{"compound": "Ta2GaC (0001) on a Ni3S2 (10-11) substrate", "method": "r2SCAN+rVV10", "work of interfacial separation [J m⁻²]": 3.53, "shortest interatomic distance across the interface [Å]": 2.39, "contact potential difference V_CPD [eV]": 0.41}
{"compound": "Cu (100) on a CaGa4O7 (110) substrate", "method": "r2SCAN+rVV10", "remark": "this method failed a lab check: work of separation", "work of interfacial separation [J m⁻²]": 1.52}